Calculated properties

* hexagonal MoTaS4 (P-6m2): DFT (LDA) ΔH_f -1.16 eV per atom
* cubic ordered Zr0.25Ti0.75N (Pm-3m): PET-MAD-S 1.6 (machine-learned potential) ΔH_f -1.92 eV per atom
* tetragonal BaPdBN (P4/nmm): DFT (LDA) (remark: doubtful: it includes the strain energy of another functional's geometry) ΔH_f -0.91 eV per atom
* rhombohedral Ni3Cu2 (R-3m): AM05 (remark: doubtful: it includes the strain energy of another functional's geometry) ΔH_f 0.01 eV per atom
* TiWCo5RhAl4 (Pmmm): DFT-PBEsol ΔH_f -0.44 eV per atom
* Ta5Sn (Cmmm): AM05 (remark: doubtful: it includes the strain energy of another functional's geometry) ΔH_f -0.02 eV per atom
* monoclinic Pd6Ni2AuSn3 (C2/m): BLYP (remark: doubtful: it includes the strain energy of another functional's geometry) ΔH_f -0.13 eV per atom
* rhombohedral CuInSn (R-3m): PET-OMat-S (machine-learned potential) ΔH_f 0.07 eV per atom
* tetragonal ordered Ag2Ga2.5Al0.5 (P4/mmm): DFT-r2SCAN ΔH_f 0.07 eV per atom
* MgZn4SSe4 (R3m): PET-OMat-S (machine-learned potential) ΔH_f -0.82 eV per atom
* monoclinic CdGe2O2Cl2 (C2/m): DFT (LDA) (remark: doubtful: it includes the strain energy of another functional's geometry) ΔH_f -1.31 eV per atom
* tetragonal Nb3RuMo4 (P4/mmm): DFT-HSE06 ΔH_f -0.03 eV per atom